DFT results

Formula, Space group, Functional, Ba 5d projected DOS at the Fermi level (states/eV per Ba atom), Ni 3d projected DOS at the Fermi level (states/eV per Ni atom), Pt 5d projected DOS at the Fermi level (states/eV per Pt atom), Ge 4s projected DOS at the Fermi level (states/eV per Ge atom), Ge 4p projected DOS at the Fermi level (states/eV per Ge atom)
BaNiPtGe₂, "I4̄m2, No. 119", r²SCAN, 0.44, 0.75, 0.38, 0.054, 0.47